First-principles data

crystal, space group, system, theory, mean atomic volume [Å3/atom]
rhombohedral Sn₆PAs₃, R-3m, external pressure of 0.5 GPa, PBEsol, 29.1
trigonal Zn₂AsBr, P3m1, under biaxial strain of -1.5% in the (11-20) plane, LDA, 23.3